{"formula": "amorphous 1:4:1 indium-gallium-zinc oxide", "case": "Zn atom (with a share of the trapped electrons; neighbours O at 1.99, 2.05, 2.15 and 2.20 Å; nearest metal Ga at 2.40 Å; 3.17 Å from the defect) at an O vacancy holding one H (charge -1; as H on metal; the missing O was bonded to 3 Ga; nearest metals Ga at 1.8 Å, Ga at 2.2 Å, Ga at 2.4 Å, Ga at 2.8 Å and Zn at 3.2 Å)", "xc": "LAK ΔSCF on r2SCAN geometries", "remark": "not checked against measurements; a learned potential made the glass; it may ionize in a larger cell; metals trap two of the electrons, and in HSE06 such forms are almost never as stable as charge +1; without the cell's charged background, about 0.2 eV higher per unit of positive charge", "core-level Zn 2p binding-energy shift (relative to its element's mean in the defect-free film) [eV]": -0.57}
{"formula": "amorphous 2:1:2 indium-gallium-zinc oxide", "case": "Zn atom (neighbours O at 1.91, 1.99, 1.99 and 2.01 Å; nearest metal Zn at 2.83 Å; 3.65 Å from the defect) at interstitial H (charge +1; as a hydroxyl; nearest metals Zn at 2.5 Å, Zn at 2.5 Å, Zn at 2.5 Å, In at 2.6 Å and In at 2.7 Å)", "xc": "HSE06 ΔSCF on r2SCAN geometries", "remark": "not checked against measurements; a learned potential made the glass; the structure isn't a minimum in HSE06; without the cell's charged background, about 0.2 eV higher per unit of positive charge", "core-level Zn 2p binding-energy shift (relative to its element's mean in the defect-free film) [eV]": -0.08}
{"formula": "amorphous In-Ga-Zn oxide (In:Ga:Zn = 1:1:2)", "case": "Zn atom (neighbours O at 1.90, 1.96, 1.99 and 2.13 Å; nearest metal Ga at 2.72 Å; 2.5 Å from the defect) at interstitial H (charge +1; as a hydroxyl; nearest metals In at 2.5 Å, Zn at 2.5 Å, In at 2.7 Å, In at 2.7 Å and Zn at 2.7 Å)", "xc": "r2SCAN ΔSCF", "remark": "not checked against measurements; a learned potential made the glass; without the cell's charged background, about 0.2 eV higher per unit of positive charge", "core-level Zn 2p binding-energy shift (relative to its element's mean in the defect-free film) [eV]": 0.43}
{"formula": "In-Zn-O in the amorphous phase (In:Zn at. ratio 1:3)", "case": "Zn atom (neighbours O at 1.93, 2.00, 2.03 and 2.08 Å; nearest metal Zn at 2.78 Å; 2.78 Å from the defect) at interstitial H (charge +1; as a hydroxyl; nearest metals Zn at 2.3 Å, In at 2.5 Å, Zn at 2.7 Å, Zn at 2.7 Å and Zn at 2.8 Å)", "xc": "r2SCAN ΔSCF", "remark": "not checked against measurements; a learned potential made the glass; includes a lasting rearrangement of the glass; without the cell's charged background, about 0.2 eV higher per unit of positive charge", "core-level Zn 2p binding-energy shift (relative to its element's mean in the defect-free film) [eV]": -0.10}
{"formula": "amorphous HfO2 on amorphous In3GaZn2O8", "case": "Zn atom (bonded to 3 O at 1.98 to 2.13 Å and 1 Ga at 2.48 Å; 3.0 Å from the defect's centre; 1.3 Å into the amorphous In3GaZn2O8 from the interface) at an O vacancy with added H (charge +1; 0.4 Å into the amorphous HfO2 from the interface) in a stack", "xc": "HSE06 ΔSCF", "remark": "atoms' shifts narrowly missed their lab check; one small model of the interface; atoms move off their sites; the passivant doesn't stay bonded at the defect", "core-level Zn 2p binding-energy shift (relative to the mean line inside the amorphous In3GaZn2O8 without the defect) [eV]": 0.16}
{"formula": "low-density amorphous InGaZnO4 (5.53 g/cm³)", "case": "Zn atom (with a share of the trapped electrons; neighbours O at 1.90 and 1.94 Å; nearest metal Ga at 2.57 Å; 1.44 Å from the defect) at an O vacancy (charge 0; the missing O was bonded to 1 In, 1 Ga and 1 Zn; nearest metals Zn at 1.4 Å, Ga at 1.7 Å, In at 1.9 Å, Zn at 2.8 Å and Zn at 3.4 Å)", "xc": "LAK ΔSCF on r2SCAN geometries", "remark": "not checked against measurements; a learned potential made the glass", "core-level Zn 2p binding-energy shift (relative to its element's mean in the defect-free film) [eV]": 0.36}
{"formula": "amorphous 5:1:3 indium-gallium-zinc oxide", "case": "Zn atom (with a share of the trapped electrons; neighbours O at 1.89, 2.01 and 2.03 Å; nearest metal In at 2.64 Å; 3.81 Å from the defect) at interstitial H (charge -1; as a hydroxyl; nearest metals Ga at 2.4 Å, Ga at 2.5 Å, In at 2.6 Å, Zn at 3.0 Å and In at 3.1 Å)", "xc": "HSE06 ΔSCF on r2SCAN geometries", "remark": "not checked against measurements; a learned potential made the glass; it may ionize in a larger cell; metals trap two of the electrons, and in HSE06 such forms are almost never as stable as charge +1; includes a lasting rearrangement of the glass; without the cell's charged background, about 0.2 eV higher per unit of positive charge", "core-level Zn 2p binding-energy shift (relative to its element's mean in the defect-free film) [eV]": -0.16}
{"formula": "amorphous Ga-Zn oxide (Ga:Zn = 1:5)", "case": "Zn atom (neighbours O at 1.88, 1.99 and 2.03 Å; H at 1.63 Å; nearest metal Zn at 2.65 Å; 1.63 Å from the defect) at an O vacancy holding one H (charge +1; as H on metal; the missing O was bonded to 4 Zn; nearest metals Zn at 1.7 Å, Zn at 2.1 Å, Zn at 2.7 Å, Zn at 2.7 Å and Ga at 3.2 Å)", "xc": "r2SCAN ΔSCF", "remark": "not checked against measurements; a learned potential made the glass; without the cell's charged background, about 0.2 eV higher per unit of positive charge", "core-level Zn 2p binding-energy shift (relative to its element's mean in the defect-free film) [eV]": 0.15}
{"formula": "amorphous In-Ga-Zn oxide (In:Ga:Zn = 2:1:1)", "case": "Zn atom (neighbours O at 1.94, 2.01 and 2.03 Å; H at 1.67 Å; nearest metal In at 2.95 Å; 1.67 Å from the defect) at interstitial H (charge -1; as H on metal; nearest metals Zn at 1.7 Å, In at 2.0 Å, Ga at 2.7 Å, In at 3.2 Å and In at 3.3 Å)", "xc": "HSE06 ΔSCF on r2SCAN geometries", "remark": "not checked against measurements; a learned potential made the glass; usually not the lowest form at this charge; without the cell's charged background, about 0.2 eV higher per unit of positive charge", "core-level Zn 2p binding-energy shift (relative to its element's mean in the defect-free film) [eV]": -0.15}
{"formula": "Ga-Zn-O in the amorphous phase (Ga:Zn at. ratio 5:1)", "case": "Zn atom (neighbours O at 1.92, 1.94, 2.03 and 2.08 Å; nearest metal Ga at 3.07 Å), defect-free, quenched sample 2", "xc": "LAK ΔSCF on r2SCAN geometries", "remark": "not checked against measurements; a learned potential made the glass", "core-level Zn 2p binding-energy shift (relative to its element's mean in the defect-free film) [eV]": -0.13}
{"formula": "amorphous 1:3:2 indium-gallium-zinc oxide", "case": "Zn atom (neighbours O at 1.84, 1.86 and 2.16 Å; nearest metal Ga at 2.82 Å; 2.75 Å from the defect) at an O vacancy (charge +2; the missing O was bonded to 2 In and 2 Zn; nearest metals In at 2.0 Å, In at 2.2 Å, Zn at 2.7 Å, Zn at 3.2 Å and Zn at 3.7 Å)", "xc": "LAK ΔSCF on r2SCAN geometries", "remark": "not checked against measurements; a learned potential made the glass; without the cell's charged background, about 0.2 eV higher per unit of positive charge", "core-level Zn 2p binding-energy shift (relative to its element's mean in the defect-free film) [eV]": 1.25}
{"formula": "amorphous Ga-Zn oxide (Ga:Zn = 1:1)", "case": "Zn atom (neighbours O at 1.90, 1.95, 2.02 and 2.02 Å; nearest metal Ga at 2.81 Å; 2.21 Å from the defect) at an O vacancy (charge +2; the missing O was bonded to 1 Ga and 2 Zn; nearest metals Ga at 1.8 Å, Zn at 2.1 Å, Zn at 2.2 Å, Ga at 3.2 Å and Zn at 3.5 Å)", "xc": "HSE06 ΔSCF on r2SCAN geometries", "remark": "not checked against measurements; a learned potential made the glass; without the cell's charged background, about 0.2 eV higher per unit of positive charge", "core-level Zn 2p binding-energy shift (relative to its element's mean in the defect-free film) [eV]": 0.09}
{"formula": "In-Zn-O in the amorphous phase (In:Zn at. ratio 1:2)", "case": "nearest metal to an H on metal at an O vacancy holding one H (charge +1)", "xc": "r2SCAN ΔSCF", "remark": "not checked against measurements; a learned potential made the glass; without the cell's charged background, about 0.2 eV higher per unit of positive charge; some sites include a lasting rearrangement of the glass", "core-level Zn 2p binding-energy shift (relative to its element's mean in the defect-free film, mean over 5 sites where that is Zn) [eV]": 0.29, "core-level Zn 2p binding-energy shift (relative to its element's mean in the defect-free film, lowest of 5 sites where that is Zn) [eV]": 0.00, "core-level Zn 2p binding-energy shift (relative to its element's mean in the defect-free film, highest of 5 sites where that is Zn) [eV]": 0.54}
{"formula": "amorphous 1:2:1 indium-gallium-zinc oxide", "case": "Zn atom (neighbours O at 1.93, 1.99, 2.05 and 2.08 Å; nearest metal Ga at 2.88 Å; 2.45 Å from the defect) at interstitial H (charge +1; as a hydroxyl; nearest metals Ga at 2.4 Å, Ga at 2.4 Å, Zn at 2.4 Å, Ga at 2.7 Å and Zn at 2.8 Å)", "xc": "HSE06 ΔSCF on r2SCAN geometries", "remark": "not checked against measurements; a learned potential made the glass; without the cell's charged background, about 0.2 eV higher per unit of positive charge", "core-level Zn 2p binding-energy shift (relative to its element's mean in the defect-free film) [eV]": 0.27}
{"formula": "amorphous 1:1:4 indium-gallium-zinc oxide", "case": "Zn atom (neighbours O at 1.94, 1.99 and 2.01 Å; H at 1.67 Å; nearest metal Zn at 2.76 Å; 1.67 Å from the defect) at interstitial H (charge -1; as H on metal; nearest metals Zn at 1.7 Å, Zn at 1.7 Å, In at 2.8 Å, Ga at 3.0 Å and Zn at 3.4 Å)", "xc": "r2SCAN ΔSCF", "remark": "not checked against measurements; a learned potential made the glass; usually not the lowest form at this charge; without the cell's charged background, about 0.2 eV higher per unit of positive charge", "core-level Zn 2p binding-energy shift (relative to its element's mean in the defect-free film) [eV]": 0.03}
{"formula": "amorphous 1:3:6 indium-gallium-zinc oxide", "case": "Zn atom (with a share of the trapped electrons; neighbours O at 1.99, 2.00 and 2.00 Å; nearest metal In at 2.59 Å; 4.65 Å from the defect) at interstitial H (charge -1; as a hydroxyl; nearest metals Zn at 2.4 Å, Zn at 2.7 Å, In at 2.7 Å, In at 2.7 Å and In at 2.8 Å)", "xc": "HSE06 ΔSCF on r2SCAN geometries", "remark": "not checked against measurements; a learned potential made the glass; metals trap two of the electrons, and in HSE06 such forms are almost never as stable as charge +1; includes a lasting rearrangement of the glass; without the cell's charged background, about 0.2 eV higher per unit of positive charge", "core-level Zn 2p binding-energy shift (relative to its element's mean in the defect-free film) [eV]": 0.05}
{"formula": "amorphous 2:3:1 indium-gallium-zinc oxide", "case": "Zn atom (neighbours O at 1.93, 2.12 and 2.18 Å; H at 1.56 Å; nearest metal Ga at 3.01 Å; 1.56 Å from the defect) at interstitial H (charge -1; as H on metal; nearest metals Zn at 1.6 Å, Ga at 2.6 Å, Ga at 2.7 Å, Ga at 3.1 Å and Ga at 3.1 Å)", "xc": "r2SCAN ΔSCF", "remark": "not checked against measurements; a learned potential made the glass; usually not the lowest form at this charge; without the cell's charged background, about 0.2 eV higher per unit of positive charge", "core-level Zn 2p binding-energy shift (relative to its element's mean in the defect-free film) [eV]": 0.19}
{"formula": "amorphous 4:2:3 indium-gallium-zinc oxide", "case": "Zn atom (neighbours O at 1.89, 1.96, 1.99 and 2.03 Å; nearest metal Zn at 2.94 Å), defect-free, quenched sample 6", "xc": "HSE06 ΔSCF on r2SCAN geometries", "remark": "not checked against measurements; a learned potential made the glass", "core-level Zn 2p binding-energy shift (relative to its element's mean in the defect-free film) [eV]": -0.31}
{"formula": "amorphous HfO2/amorphous InGaZnO4 heterostructure", "case": "Zn atom (bonded to 4 O at 1.88 to 2.16 Å; 6.1 Å into the amorphous InGaZnO4 from the interface) in a stack", "xc": "HSE06 ΔSCF", "remark": "atoms' shifts narrowly missed their lab check; one small model of the interface", "core-level Zn 2p binding-energy shift (relative to the mean line inside the amorphous InGaZnO4) [eV]": 0.38}
{"formula": "In-Zn-O in the amorphous phase (In:Zn at. ratio 1:5)", "case": "Zn atom (with a share of the trapped electrons; neighbours O at 1.90 and 2.08 Å; nearest metal Zn at 2.73 Å; 2.59 Å from the defect) at an O vacancy holding one H (charge -1; as H on metal; the missing O was bonded to 4 Zn; nearest metals Zn at 1.8 Å, Zn at 1.9 Å, Zn at 2.4 Å, Zn at 2.6 Å and Zn at 3.2 Å)", "xc": "HSE06 ΔSCF on r2SCAN geometries", "remark": "not checked against measurements; a learned potential made the glass; it may ionize in a larger cell; metals trap two of the electrons, and in HSE06 such forms are almost never as stable as charge +1; without the cell's charged background, about 0.2 eV higher per unit of positive charge", "core-level Zn 2p binding-energy shift (relative to its element's mean in the defect-free film) [eV]": -0.29}
{"formula": "amorphous 3:1:1 indium-gallium-zinc oxide", "case": "Zn atom (neighbours O at 1.95, 1.99 and 2.03 Å; H at 1.63 Å; nearest metal Zn at 2.79 Å; 1.63 Å from the defect) at interstitial H (charge -1; as H on metal; nearest metals Zn at 1.6 Å, Zn at 1.7 Å, In at 2.6 Å, In at 2.7 Å and In at 3.5 Å)", "xc": "LAK ΔSCF on r2SCAN geometries", "remark": "not checked against measurements; a learned potential made the glass; usually not the lowest form at this charge; includes a lasting rearrangement of the glass; without the cell's charged background, about 0.2 eV higher per unit of positive charge", "core-level Zn 2p binding-energy shift (relative to its element's mean in the defect-free film) [eV]": -0.21}
{"formula": "Ga-Zn-O in the amorphous phase (Ga:Zn at. ratio 1:2)", "case": "Zn atom (neighbours O at 1.95, 2.02, 2.05 and 2.05 Å; nearest metal Zn at 2.77 Å), defect-free, quenched sample 1", "xc": "r2SCAN ΔSCF", "remark": "not checked against measurements; a learned potential made the glass", "core-level Zn 2p binding-energy shift (relative to its element's mean in the defect-free film) [eV]": 0.17}
{"formula": "In-Zn-O in the amorphous phase (In:Zn at. ratio 1:1)", "case": "Zn atom (neighbours O at 1.84, 1.87 and 1.91 Å; nearest metal Zn at 3.02 Å; 3.52 Å from the defect) at interstitial H (charge +1; as a hydroxyl; nearest metals Zn at 2.3 Å, Zn at 2.5 Å, In at 2.6 Å, Zn at 2.9 Å and In at 2.9 Å)", "xc": "r2SCAN ΔSCF", "remark": "not checked against measurements; a learned potential made the glass; without the cell's charged background, about 0.2 eV higher per unit of positive charge", "core-level Zn 2p binding-energy shift (relative to its element's mean in the defect-free film) [eV]": 0.56}
{"formula": "amorphous In-Ga-Zn oxide (In:Ga:Zn = 2:1:3)", "case": "nearest metal to an H on metal at an O vacancy holding one H (charge -1; with two electrons trapped on metals)", "xc": "r2SCAN ΔSCF", "remark": "not checked against measurements; a learned potential made the glass; without the cell's charged background, about 0.2 eV higher per unit of positive charge; some sites may ionize in a larger cell; some sites include a lasting rearrangement of the glass; most sites are probably less stable than at charge +1", "core-level Zn 2p binding-energy shift (relative to its element's mean in the defect-free film, mean over 5 sites where that is Zn) [eV]": 0.36, "core-level Zn 2p binding-energy shift (relative to its element's mean in the defect-free film, lowest of 5 sites where that is Zn) [eV]": -0.06, "core-level Zn 2p binding-energy shift (relative to its element's mean in the defect-free film, highest of 5 sites where that is Zn) [eV]": 0.60}
{"formula": "amorphous 3:1:2 indium-gallium-zinc oxide", "case": "Zn atom (neighbours O at 1.94, 1.97 and 2.00 Å; H at 1.63 Å; nearest metal Zn at 2.83 Å; 1.63 Å from the defect) at interstitial H (charge -1; as H on metal; nearest metals Zn at 1.6 Å, In at 2.1 Å, Zn at 2.6 Å, Zn at 2.7 Å and Zn at 3.1 Å)", "xc": "LAK ΔSCF on r2SCAN geometries", "remark": "not checked against measurements; a learned potential made the glass; usually not the lowest form at this charge; without the cell's charged background, about 0.2 eV higher per unit of positive charge", "core-level Zn 2p binding-energy shift (relative to its element's mean in the defect-free film) [eV]": -0.14}
{"formula": "bilayer model 2 of a-SiO2 on top of a-InGaZnO4", "case": "Zn atom (bonded to 4 O at 1.87 to 2.27 Å; 0.8 Å into the amorphous InGaZnO4 from the interface) in a stack", "xc": "HSE06 ΔSCF", "remark": "atoms' shifts narrowly missed their lab check; one small model of the interface", "core-level Zn 2p binding-energy shift (relative to the mean line inside the amorphous InGaZnO4) [eV]": 0.45}
{"formula": "amorphous In-Ga-Zn oxide (In:Ga:Zn = 5:1:6)", "case": "Zn atom (neighbours O at 1.98, 1.98, 2.04, 2.08 and 2.43 Å; nearest metal Zn at 2.90 Å), defect-free, quenched sample 4", "xc": "r2SCAN ΔSCF", "remark": "not checked against measurements; a learned potential made the glass", "core-level Zn 2p binding-energy shift (relative to its element's mean in the defect-free film) [eV]": 0.07}
{"formula": "Si-I", "case": "complex of F at an interstitial site and Zn at a substitutional site (F_{i}–Zn_{Si}), charge -1, atom: Zn with 1 F at 2.06 Å and 3 Si at 2.31 to 2.33 Å, part of the defect", "xc": "r2SCAN ΔSCF", "remark": "such values missed their lab check, which had only other elements; one k-point can split like atoms by about 0.3 eV", "core-level Zn 2p binding-energy shift (relative to Zn on Si's site at charge -2) [eV]": 0.58, "initial-state part of the Zn 2p shift (relative to Zn on Si's site at charge -2) [eV]": 0.12, "final-state (screening) part of the Zn 2p shift (relative to Zn on Si's site at charge -2) [eV]": 0.46}